Relaxed structures from a DFT study of an O vacancy near the interface of orthorhombic Hf0.5Zr0.5O2(100) on amorphous Al2O3

They can include metastable forms and reference structures, such as a clean host or a free molecule. Learned potentials proposed many of the starting structures, and made any amorphous part.

A periodic cell (Al54Hf25O180Zr25, charge -2), relaxed in HSE06:
284
Lattice="11.3069 0 0 0.0483 11.343 0 0 0 24.4208" pbc="T T T"
O 6.205 1.621 0.112
O 7.118 3.985 0.089
O 3.637 8.187 0.139
O 7.555 8.681 0.091
O 4.485 10.787 0.092
O 1.395 3.409 0.17
O 8.639 6.115 0.165
O 4.717 4.527 0.269
O 10.095 10.079 0.385
O 8.952 2.201 0.456
O 11.152 6.466 0.492
O 1.823 11.012 0.502
Zr 6.408 11.146 0.974
Zr 1.925 1.658 1.149
Zr 4.163 6.416 1.1
Zr 8.887 4.277 1.156
Zr 11.128 8.312 1.247
Hf 1.098 5.09 1.435
Hf 5.553 3.069 1.505
Hf 7.573 7.253 1.526
Hf 3.258 9.757 1.491
Hf 9.876 0.628 1.554
O 3.791 1.875 1.802
O 8.161 10.998 1.928
O 10.662 4.088 2.076
O 1.563 8.645 2.087
O 9.441 7.959 2.336
O 5.902 6.315 2.373
O 0.425 1.168 2.474
O 2.82 5.673 2.534
O 5.097 10.258 2.463
O 7.326 3.46 2.586
O 6.063 1.261 2.712
O 1.629 3.438 2.791
O 8.377 5.701 2.781
O 3.878 8.038 2.777
O 10.555 10.324 2.874
O 0.404 6.479 3.049
O 7.115 8.615 3.071
O 2.656 11.005 3.095
O 9.408 1.816 3.179
O 4.907 4.023 3.238
Zr 4.363 0.665 3.748
Zr 8.803 9.669 3.742
Zr 11.161 2.904 3.793
Zr 2.149 7.445 3.843
Zr 6.654 5.167 3.902
Hf 7.588 1.876 4.096
Hf 3.08 4.114 4.149
Hf 9.93 6.367 4.076
Hf 5.371 8.678 4.14
Hf 0.814 10.9 4.112
O 3.186 2.041 4.612
O 7.779 11.2 4.615
O 10.036 4.335 4.667
O 1.037 8.9 4.674
O 9.397 8.131 4.938
O 5.782 6.727 5.024
O 0.163 1.29 5.109
O 2.382 5.831 5.126
O 4.712 10.409 5.09
O 6.961 3.562 5.198
O 5.819 1.345 5.369
O 1.318 3.542 5.421
O 8.191 5.859 5.353
O 3.662 8.087 5.401
O 10.396 10.389 5.445
O 6.796 9.007 5.706
O 8.873 2.073 5.818
O 11.166 6.56 5.795
O 2.124 11.109 5.819
O 4.299 4.289 5.85
Zr 1.975 1.786 6.413
Zr 8.719 4.136 6.433
Zr 10.939 8.603 6.404
Zr 6.519 10.951 6.385
Zr 4.388 6.331 6.628
Hf 9.983 0.636 6.716
Hf 0.989 5.144 6.734
Hf 7.316 7.274 6.709
Hf 3.208 9.641 6.729
Hf 5.521 2.958 6.768
O 3.786 1.737 7.294
O 10.55 4.021 7.321
O 1.475 8.58 7.302
O 8.319 10.892 7.316
O 0.461 1.118 7.719
O 5.026 10.17 7.727
O 7.338 3.315 7.837
O 2.737 5.627 7.779
O 9.567 7.936 7.793
O 6.127 1.127 8.037
O 8.329 5.725 7.978
O 10.643 10.224 8.018
O 1.587 3.377 8.059
O 3.739 7.963 8.068
O 7.233 8.545 8.416
O 9.432 1.738 8.506
O 4.875 3.911 8.539
O 0.355 6.255 8.46
O 2.673 10.809 8.476
Zr 4.376 0.542 9.016
Zr 11.086 2.864 9.045
Zr 6.574 5.091 8.991
Zr 2.044 7.357 9.048
Zr 8.871 9.692 9.018
Hf 5.405 8.438 9.235
Hf 9.822 6.419 9.303
Hf 0.817 10.819 9.283
Hf 7.605 1.818 9.414
Hf 3.061 3.987 9.38
O 5.289 6.45 9.786
O 3.187 1.934 9.934
O 0.916 8.824 9.93
O 10.043 4.365 9.988
O 7.732 11.137 9.976
O 0.204 1.184 10.3
O 2.39 5.699 10.289
O 6.98 3.535 10.399
O 9.283 8.12 10.429
O 8.05 5.871 10.539
O 4.723 10.3 10.477
O 10.318 10.431 10.63
O 5.734 1.3 10.683
O 1.295 3.456 10.723
O 3.479 8.008 10.7
O 6.744 8.839 10.971
O 8.906 2.022 11.165
O 4.329 4.217 11.243
O 11.119 6.625 11.158
O 2.107 10.907 11.197
Zr 1.883 1.541 11.524
Zr 8.621 4.157 11.636
Zr 11.042 8.753 11.643
Zr 6.499 10.798 11.635
Zr 4.07 6.255 11.653
Hf 0.792 5.067 11.854
Hf 7.853 7.406 11.937
Hf 10.007 0.599 12.15
Hf 3.397 9.519 12.072
Hf 5.362 2.707 12.151
O 5.882 6.812 12.334
O 10.454 4.129 12.648
O 3.427 1.982 12.745
O 8.438 10.657 12.689
O 2.321 5.915 12.762
O 1.484 8.526 12.8
O 0.382 1.634 12.921
O 7.095 3.373 12.969
O 8.312 5.698 13.093
O 9.67 8.074 13.135
O 11.103 10.347 13.121
O 6.106 0.878 13.166
O 5.2 9.754 13.186
O 3.802 7.682 13.456
O 7.38 8.24 13.82
O 9.431 1.974 13.911
Al 10.966 2.98 13.928
O 1.364 3.853 13.941
Al 5.617 7.798 13.877
O 2.872 10.424 13.883
Al 2.091 7.166 14.053
Al 8.67 9.494 14.054
Al 2.902 2.893 14.179
O 4.401 3.812 14.153
Al 1.203 9.905 14.173
Al 7.919 2.722 14.352
O 0.3 6.375 14.501
Al 7.673 5.735 14.73
Al 10.163 7.351 14.738
Al 6.403 0.309 14.794
O 5.927 6.082 14.805
Al 4.219 9.932 14.979
Al 4.468 5.178 15.208
O 7.783 10.536 15.25
O 1.574 8.428 15.298
O 8.082 4.135 15.413
Al 0.958 4.957 15.405
O 2.748 5.818 15.389
O 10.022 9.042 15.411
O 7.005 1.783 15.473
O 2.386 2.058 15.539
O 5.277 8.515 15.492
O 10.794 3.871 15.59
O 0.781 10.963 15.631
O 8.906 6.593 15.736
O 5.08 11.3 15.787
Al 1.673 0.88 16.496
O 3.252 9.927 16.516
Al 9.359 3.992 16.649
Al 11.021 9.95 16.575
Al 2.212 8.643 16.947
Al 8.222 10.299 16.941
O 4.446 4.907 16.968
Al 6.125 8.146 16.993
Al 7.326 1.979 17.166
O 1.156 5.22 17.235
O 9.078 2.325 17.265
O 7.859 8.629 17.33
O 6.649 6.463 17.446
O 9.825 10.903 17.431
Al 2.911 5.667 17.468
Al 4.354 10.992 17.476
O 0.483 1.384 17.739
Al 8.553 6.875 17.665
O 7.317 0.29 17.753
O 3.077 7.384 17.784
O 0.716 9.166 17.812
O 2.792 0.613 17.851
O 6.454 3.23 17.855
Al 5.941 4.859 17.919
O 5.348 9.412 17.933
O 8.987 5.077 17.991
Al 10.122 1.206 18.178
O 10.323 7.149 18.266
Al 0.206 5.848 18.6
O 5.066 0.316 18.986
Al 1.647 1.076 19.165
O 3.1 5.343 19.305
Al 0.041 8.337 19.309
Al 6.888 0.106 19.466
O 1.204 6.994 19.495
Al 4.995 9.207 19.617
O 1.671 2.835 19.748
O 5.867 4.93 19.69
O 7.976 6.802 19.741
O 10.182 2.093 19.755
O 10.843 4.721 19.776
Al 3.047 7.239 19.766
O 3.22 9.194 19.84
O 4.988 7.47 19.878
Al 9.035 5.139 19.967
O 0.528 11.187 19.979
O 8.746 0.159 20.054
O 9.832 8.905 20.139
O 8.119 3.696 20.321
Al 3.041 3.883 20.256
Al 4.446 1.077 20.443
O 6.793 1.637 20.358
O 4.442 2.838 20.359
Al 0.07 3.182 20.404
Al 6.304 6.455 20.368
O 6.39 10.026 20.365
O 2.766 0.536 20.495
Al 6.274 3.382 20.523
Al 8.586 1.963 20.637
Al 2.06 10.237 20.749
Al 10.243 10.595 20.667
O 0.826 8.942 20.97
Al 8.913 7.701 21.161
O 9.325 5.992 21.573
O 3.038 7.183 21.822
O 2.501 4.304 21.944
O 4.99 0.297 21.967
O 7.735 8.708 22.034
O 0.208 2.758 22.114
O 6.395 6.261 22.11
Al 6.313 10.299 22.123
O 6.256 3.529 22.326
O 8.741 2.069 22.398
O 0.476 6.364 22.44
Al 0.278 8.122 22.416
O 2.79 10.097 22.415
O 10.302 10.572 22.415
O 5.3 8.888 22.577
Al 2.132 5.913 22.668
Al 3.596 8.559 22.832
Al 1.777 2.988 22.924
O 9.87 7.997 22.88
Al 3.632 0.146 23.118
Al 6.603 7.784 23.141
Al 10.069 6.009 23.308
O 2.728 1.613 23.377
Al 10.182 2.477 23.42
Al 6.064 4.99 23.449
Al 8.847 9.592 23.421
O 7.425 10.875 23.392
Al 7.339 2.505 23.457
O 10.042 4.23 23.774
O 0.823 8.944 23.834
Al 0.248 10.685 23.835
O 11.129 1.107 24.232
O 2.445 5.849 24.389
O 5.959 6.688 24.392

A periodic cell (Al54Hf25O180Zr25, charge -2), relaxed in HSE06:
284
Lattice="11.3069 0 0 0.0483 11.343 0 0 0 24.4208" pbc="T T T"
O 6.207 1.604 0.113
O 7.114 3.973 0.078
O 3.624 8.175 0.124
O 7.547 8.665 0.085
O 4.481 10.778 0.083
O 1.39 3.396 0.169
O 4.709 4.502 0.25
O 8.634 6.101 0.16
O 10.083 10.067 0.386
O 8.949 2.187 0.461
O 11.144 6.457 0.498
O 1.813 11 0.505
Zr 6.402 11.126 0.969
Zr 1.923 1.646 1.149
Zr 4.154 6.394 1.079
Zr 8.872 4.257 1.162
Zr 11.117 8.306 1.24
Hf 1.084 5.072 1.428
Hf 5.543 3.05 1.496
Hf 7.567 7.225 1.506
Hf 3.255 9.745 1.473
Hf 9.871 0.625 1.556
O 3.785 1.859 1.788
O 8.156 10.981 1.934
O 10.655 4.051 2.063
O 1.547 8.634 2.08
O 5.926 6.243 2.281
O 9.445 7.937 2.366
O 5.096 10.223 2.443
O 0.42 1.16 2.482
O 2.8 5.655 2.521
O 7.318 3.424 2.581
O 6.05 1.231 2.731
O 3.858 8.008 2.741
O 1.62 3.421 2.796
O 8.38 5.683 2.78
O 10.561 10.313 2.869
O 0.383 6.457 3.067
O 7.114 8.573 3.075
O 2.66 10.981 3.097
O 9.396 1.788 3.193
O 4.894 3.994 3.22
Zr 8.806 9.663 3.711
Zr 4.372 0.618 3.777
Zr 11.139 2.915 3.797
Zr 2.121 7.445 3.81
Zr 6.629 5.148 3.884
Hf 7.569 1.829 4.123
Hf 3.083 4.092 4.128
Hf 9.89 6.405 4.087
Hf 5.356 8.623 4.1
Hf 0.814 10.917 4.109
O 3.218 2.038 4.619
O 7.757 11.11 4.639
O 10.028 4.378 4.662
O 1.001 8.895 4.672
O 5.496 6.595 4.799
O 9.365 8.171 5.002
O 0.189 1.317 5.108
O 2.425 5.834 5.121
O 4.718 10.356 5.068
O 6.946 3.547 5.19
O 5.849 1.266 5.424
O 1.334 3.566 5.415
O 8.118 5.914 5.362
O 3.58 8.103 5.38
O 10.446 10.42 5.462
O 8.905 2.086 5.786
O 11.156 6.59 5.803
O 6.657 8.81 5.754
O 2.137 11.131 5.807
O 4.322 4.283 5.854
Zr 1.984 1.816 6.42
Zr 8.716 4.144 6.412
Zr 4.229 6.332 6.439
Zr 10.986 8.642 6.407
Zr 6.559 10.806 6.484
Hf 10.026 0.691 6.718
Hf 3.231 9.692 6.717
Hf 5.511 2.88 6.777
Hf 0.948 5.151 6.751
Hf 7.612 7.375 6.921
O 3.781 1.738 7.309
O 10.588 3.989 7.299
O 1.531 8.575 7.303
O 8.397 10.999 7.297
O 0.495 1.132 7.734
O 2.72 5.675 7.729
O 4.938 10.287 7.688
O 7.304 3.348 7.785
O 9.458 7.967 7.786
O 8.506 5.616 7.944
O 3.922 7.929 7.976
O 10.668 10.207 8.03
O 6.143 1.127 8.082
O 1.619 3.411 8.072
O 7.124 9.046 8.211
O 9.447 1.796 8.507
O 4.891 3.94 8.492
O 0.363 6.328 8.452
O 2.664 10.798 8.499
Zr 6.614 5.204 8.938
Zr 4.385 0.533 9.045
Zr 2.13 7.391 9.015
Zr 8.866 9.797 9.046
Zr 11.12 2.885 9.062
Hf 5.564 8.226 9.262
Hf 0.832 10.826 9.31
Hf 7.607 1.888 9.419
Hf 3.119 3.994 9.397
Hf 9.851 6.44 9.353
O 3.202 1.944 9.949
O 5.184 6.311 9.851
O 0.938 8.81 9.928
O 10.142 4.41 10.034
O 7.771 11.212 10.027
O 0.215 1.207 10.302
O 2.382 5.721 10.261
O 7.045 3.613 10.366
O 9.279 8.18 10.41
O 8.11 5.891 10.556
O 4.692 10.428 10.604
O 10.336 10.463 10.641
O 5.781 1.369 10.708
O 1.322 3.457 10.738
O 3.524 8.03 10.663
O 6.76 8.851 10.905
O 8.934 2.065 11.174
O 11.088 6.657 11.174
O 2.065 10.907 11.213
O 4.29 4.194 11.278
Zr 1.886 1.551 11.536
Zr 8.621 4.169 11.644
Zr 11.055 8.777 11.644
Zr 6.489 10.844 11.643
Zr 4.048 6.252 11.664
Hf 0.757 5.071 11.822
Hf 7.868 7.421 11.939
Hf 3.412 9.535 12.064
Hf 10.005 0.62 12.162
Hf 5.333 2.714 12.2
O 5.885 6.853 12.309
O 10.458 4.149 12.678
O 2.277 5.918 12.747
O 8.439 10.674 12.699
O 3.421 1.961 12.781
O 1.482 8.534 12.8
O 0.381 1.645 12.931
O 7.09 3.377 12.972
O 8.304 5.716 13.099
O 9.677 8.088 13.134
O 11.1 10.359 13.135
O 6.089 0.877 13.187
O 5.217 9.733 13.203
O 3.795 7.671 13.441
O 7.389 8.252 13.818
O 9.431 1.984 13.923
Al 10.969 2.99 13.944
Al 5.617 7.821 13.861
O 2.883 10.426 13.882
O 1.369 3.843 13.978
Al 2.078 7.168 14.046
Al 8.679 9.507 14.055
Al 2.898 2.887 14.206
O 4.397 3.812 14.158
Al 1.21 9.912 14.17
Al 7.917 2.73 14.357
O 0.294 6.385 14.519
Al 7.665 5.745 14.734
Al 10.156 7.356 14.74
Al 6.406 0.304 14.808
O 5.921 6.088 14.786
Al 4.223 9.93 14.983
Al 4.464 5.19 15.201
O 1.575 8.434 15.295
O 7.788 10.538 15.258
O 8.07 4.143 15.418
Al 0.954 4.963 15.41
O 2.747 5.828 15.383
O 10.017 9.045 15.42
O 7.004 1.785 15.476
O 5.271 8.506 15.494
O 2.42 2.045 15.572
O 10.787 3.879 15.603
O 0.785 10.964 15.635
O 8.9 6.598 15.741
O 5.085 11.293 15.8
Al 1.682 0.869 16.507
O 3.251 9.924 16.516
Al 9.35 3.996 16.65
Al 11.026 9.948 16.575
Al 2.213 8.638 16.943
Al 8.23 10.293 16.945
O 4.446 4.907 16.96
Al 6.123 8.143 16.991
Al 7.325 1.973 17.17
O 1.162 5.215 17.238
O 9.076 2.326 17.263
O 7.856 8.626 17.338
O 6.646 6.458 17.44
O 9.831 10.902 17.437
Al 2.914 5.664 17.466
Al 4.354 10.983 17.482
O 0.489 1.382 17.743
Al 8.551 6.873 17.668
O 7.324 0.285 17.757
O 3.075 7.381 17.786
O 0.718 9.159 17.813
O 2.789 0.592 17.87
O 6.449 3.221 17.859
Al 5.941 4.852 17.909
O 5.344 9.404 17.935
O 8.976 5.074 17.995
Al 10.126 1.21 18.166
O 10.324 7.139 18.267
Al 0.209 5.84 18.601
O 5.068 0.311 18.985
Al 1.645 1.066 19.174
O 3.1 5.335 19.302
Al 0.042 8.328 19.307
Al 6.888 0.097 19.467
O 1.203 6.985 19.499
Al 4.993 9.197 19.618
O 5.867 4.923 19.68
O 7.977 6.799 19.732
O 10.177 2.079 19.753
O 1.667 2.825 19.751
O 10.841 4.708 19.77
Al 3.046 7.231 19.765
O 3.219 9.186 19.845
O 4.986 7.46 19.875
Al 9.033 5.13 19.96
O 0.528 11.179 19.987
O 8.736 0.145 20.072
O 9.832 8.896 20.138
O 8.119 3.686 20.32
Al 3.038 3.874 20.252
Al 4.445 1.072 20.439
O 6.79 1.63 20.356
O 4.439 2.832 20.352
Al 0.064 3.17 20.402
Al 6.306 6.447 20.353
O 6.387 10.017 20.362
O 2.765 0.53 20.506
Al 6.272 3.375 20.511
Al 8.582 1.952 20.638
Al 10.239 10.587 20.667
Al 2.056 10.229 20.751
O 0.825 8.932 20.972
Al 8.911 7.692 21.153
O 9.325 5.984 21.565
O 3.035 7.169 21.815
O 2.494 4.293 21.94
O 4.99 0.293 21.965
O 7.736 8.704 22.027
O 0.201 2.748 22.113
O 6.411 6.248 22.09
Al 6.31 10.294 22.119
O 6.248 3.516 22.316
O 8.735 2.059 22.4
O 0.469 6.355 22.441
Al 0.27 8.113 22.415
O 2.785 10.087 22.416
O 10.298 10.559 22.417
O 5.296 8.881 22.562
Al 2.126 5.902 22.66
Al 3.594 8.547 22.82
Al 1.772 2.976 22.921
O 9.864 7.984 22.883
Al 3.628 0.139 23.108
Al 6.598 7.774 23.119
Al 10.063 5.995 23.302
O 2.719 1.601 23.375
Al 7.327 2.495 23.447
Al 10.176 2.467 23.421
Al 6.058 4.98 23.435
Al 8.841 9.58 23.416
O 7.42 10.862 23.393
O 10.037 4.219 23.776
O 0.813 8.935 23.835
Al 0.24 10.675 23.834
O 11.122 1.096 24.233
O 2.432 5.832 24.381
O 5.934 6.681 24.351
